Simulation summary

At the r2SCAN+D3(BJ) level, SnCl3Br (space group Pmn2_1, No. 31) (at 1 GPa) shows an electron effective mass of 0.70 m_e.
According to rVV10, C6H18B3Cl6N3Ge3 (space group R3c, No. 161) has an electron effective mass of 0.82 m_e.